[r2SCAN] strontium tantalum oxynitride (space group No. 127): calculated density = 8.05 g/cm^3, decomposition energy ΔEd (compound minus competing phases) = 54 meV/atom, cohesive energy Ec = 6.67 eV per atom
[r2SCAN] orthorhombic perovskite CaCrO3: calculated density = 4.45 g/cm^3, cohesive energy Ec = 5.50 eV per atom
[r²SCAN+U+rVV10] NiTi(OH)6 (space group No. 146): calculated density = 3.24 g/cm^3
[r2SCAN] BaMo2O5(SeO3)2 (space group No. 36): calculated density = 4.43 g/cm^3, decomposition energy ΔEd (compound minus competing phases) = -11 meV/atom, cohesive energy Ec = 4.94 eV per atom
[r2SCAN] strontium nitride hydride (space group No. 166): calculated density = 3.99 g/cm^3, decomposition energy ΔEd (compound minus competing phases) = -33 meV/atom, cohesive energy Ec = 3.44 eV per atom
[r2SCAN] RbBrCl2 (space group No. 123): calculated density = 2.67 g/cm^3, decomposition energy ΔEd (compound minus competing phases) = 26 meV/atom, cohesive energy Ec = 2.36 eV per atom
[r²SCAN+rVV10] Tl2Hg2PdCl8 (space group C2/m): calculated density = 5.87 g/cm^3, decomposition energy ΔEd (compound minus competing phases) = -16 meV/atom, cohesive energy Ec = 2.59 eV per atom
[r2SCAN] Li2NiPb (space group No. 216): calculated density = 7.61 g/cm^3, decomposition energy ΔEd (compound minus competing phases) = 85 meV/atom, cohesive energy Ec = 2.85 eV per atom, DOS at the Fermi level = 0.43 per eV per atom
[r2SCAN] ordered Zr0.5Ti0.5B (space group No. 31): calculated density = 5.50 g/cm^3, decomposition energy ΔEd (compound minus competing phases) = 79 meV/atom, cohesive energy Ec = 6.46 eV per atom, DOS at the Fermi level = 0.54 per eV per atom
[r2SCAN] calcium pyrovanadate (space group No. 12): calculated density = 3.02 g/cm^3, decomposition energy ΔEd (compound minus competing phases) = -47 meV/atom, cohesive energy Ec = 6.05 eV per atom
[r2SCAN] LiMnS2 (space group No. 12): calculated density = 3.19 g/cm^3, cohesive energy Ec = 3.84 eV per atom
[PBE] RbGd3S5 (space group No. 63): calculated density = 4.92 g/cm^3, decomposition energy ΔEd (compound minus competing phases) = 43 meV/atom, cohesive energy Ec = 4.97 eV per atom
[r²SCAN+U] KU2O6 (space group No. 100): calculated density = 6.67 g/cm^3, decomposition energy ΔEd (compound minus competing phases) = 33 meV/atom
[PBE] VGeSi (space group No. 62): calculated density = 5.77 g/cm^3, decomposition energy ΔEd (compound minus competing phases) = 121 meV/atom, cohesive energy Ec = 4.80 eV per atom, DOS at the Fermi level = 0.77 per eV per atom
[r²SCAN+U] RbTiI3 (space group Pnma): calculated density = 4.17 g/cm^3, decomposition energy ΔEd (compound minus competing phases) = 8 meV/atom
[r²SCAN+D3] Bi3Te3BrCl2 (space group No. 157): calculated density = 6.30 g/cm^3, decomposition energy ΔEd (compound minus competing phases) = 2 meV/atom
[r2SCAN] Al6C3N2 (space group No. 166): calculated density = 3.15 g/cm^3, cohesive energy Ec = 5.58 eV per atom; vs observed: density 3.076 g/cm³ (X-ray density, X-ray diffraction)
[PBE] LiCeMg4 (space group No. 216): calculated density = 2.61 g/cm^3, decomposition energy ΔEd (compound minus competing phases) = 119 meV/atom, cohesive energy Ec = 1.92 eV per atom, DOS at the Fermi level = 1.60 per eV per atom
[r2SCAN] Fe2IrTcO8 (space group C2): calculated density = 6.99 g/cm^3, decomposition energy ΔEd (compound minus competing phases) = 67 meV/atom, cohesive energy Ec = 5.16 eV per atom, DOS at the Fermi level = 0.26 per eV per atom
[PBE] Cs5CuSe3 (space group No. 160): calculated density = 3.62 g/cm^3, cohesive energy Ec = 2.61 eV per atom
[r²SCAN+rVV10] cesium bismuthide (space group No. 225): calculated density = 5.15 g/cm^3, decomposition energy ΔEd (compound minus competing phases) = -108 meV/atom, cohesive energy Ec = 1.76 eV per atom; vs observed: density 4.92 g/cm³ (β)
[r²SCAN+rVV10] ordered Cs0.5Na0.5AgTe (space group No. 187): calculated density = 5.54 g/cm^3
[r2SCAN] Sr4SiI3Br (space group C2/m): calculated density = 3.77 g/cm^3, decomposition energy ΔEd (compound minus competing phases) = 53 meV/atom, cohesive energy Ec = 3.42 eV per atom
[r²SCAN+U] KSm2NiO5 (space group Pnma): calculated density = 6.31 g/cm^3, decomposition energy ΔEd (compound minus competing phases) = 51 meV/atom